Simulation summary

Calculations on calcite-type GaBO<sub>3</sub> (+2.4% (0001) biaxial strain) with GLLB-SC yield a calculated direct gap E<sub>g</sub>,dir of 6.172 eV.
With HSE06@PBE, we obtain for W3MoS4Se4 (Pm) (+1.5% uniaxial strain along [010], other dimensions held) a calculated direct gap E<sub>g</sub>,dir of 1.719 eV.
With HSE06 hybrid DFT, we obtain for zinc-blende ZrC a calculated direct gap E<sub>g</sub>,dir of 1.207 eV.
Calculations on PbAs<sub>2</sub>CSe<sub>5</sub> (P3m1, No. 156) with DFT-LDA (remark: doubtful: the gap is so narrow that the bands may be crossed or inverted) yield a calculated direct gap E<sub>g</sub>,dir of 0.193 eV.
With GGA-PBE, we obtain for TiSi<sub>2</sub>O<sub>6</sub> (C222, No. 21) (at a pressure of 3 GPa) a calculated direct gap E<sub>g</sub>,dir of 4.415 eV.
Measurements on unstrained GeO2 (hexagonal, quartz type, P3121) find a band gap of 6.6 eV. Calculations on α-quartz GeO2 (P3121) (-1.2% biaxial strain in the (0001) plane) with HSE06@PBE yield a calculated direct gap E<sub>g</sub>,dir of 5.317 eV.
Calculations on K6ZnS4 (P63mc) (+0.75% uniaxial strain along [11-20]) with r2SCAN meta-GGA yield a calculated direct gap E<sub>g</sub>,dir of 2.437 eV.
Calculations on a sheet of Mo2SeTe3 (+1% uniaxial strain along a shortest lattice vector) with HSE06 hybrid DFT yield a calculated direct gap E<sub>g</sub>,dir of 1.608 eV.